Calculated properties

* C4Si3Ta in Amm2, No. 38, point defect Nb_Ta, sublattice concentration 1/4: GFN1-xTB (tight binding) density of states within about 0.4 eV of the Fermi energy 0.422 states/eV per atom
* AlIn3Sb4 in R3m, No. 160, point defect P_Sb (site 4 of 4), sublattice concentration 1/16: PBEsol substitution energy -0.08 eV
* Bi2MgSr2 in Cmc2_1, No. 36, (100) surface, 7.3 Å thick layer: PBEsol conduction band minimum below the vacuum level 3.66 eV
* HgMg3Te4 in P-43m, No. 215: PBEsol bulk modulus K 38 GPa
* Mo3Ta4 in R3m, No. 160, point defect Nb_Mo (next to 1 Mo and 7 Ta), sublattice concentration 1/12: HSE06 (remark: doubtful: it includes the strain energy of another functional's geometry) substitution energy 0.43 eV
* C5TaWZr3 in Cm, No. 8: r2SCAN density of states within about 0.4 eV of the Fermi energy 0.250 states/eV per atom
* Zr3Nb3Pt2 in R32: PET-OMAD-S (machine-learned potential) E_form -0.51 eV/atom
* GeRhTe in Pbca, No. 61, (010) surface, 9.6 Å thick layer: HSE06 (remark: doubtful) work function 4.60 eV
* aurous iodide in Cmme, No. 67, point defect S_I, sublattice concentration 1/16: HSE06+D3(BJ) (remark: doubtful: it includes the strain energy of another functional's geometry) substitution energy 1.38 eV
* Mg2STe in Cm, No. 8: PBEsol elastic-constant Debye temperature TD 225.3 K
* beryllium diphosphide in C2/c, No. 15: r2SCAN calculated smallest direct gap 1.181 eV
* Pt5Al in P4/mmm, (110) surface, 5.9 Å film: PBEsol surface energy γ 2.06 J/m²
* InGaP2 in R-3m, (11-20) surface, 4.0 Å film: r2SCAN conduction band minimum below the vacuum level 4.19 eV
* chalcopyrite zinc silicon diarsenide in I-42d, No. 122: r2SCAN E_form -0.28 eV/atom; vs expt.: formation enthalpy -92.9 kJ/mol, or -0.241 eV/atom
* InLa2Pt2 in P4/mbm, No. 127, point defect Pb_In, sublattice concentration 1/6: AM05 (remark: doubtful: it includes the strain energy of another functional's geometry) substitution energy 0.05 eV
* MgMn2Se6Zn3 in P-62m, No. 189: v2-sregTM density of states within about 0.4 eV of the Fermi energy 0.055 states/eV per atom, DOS spin polarization near EF 82.00 %, highest spin magnetic moment among all atomic sites 4.342 Bohr magnetons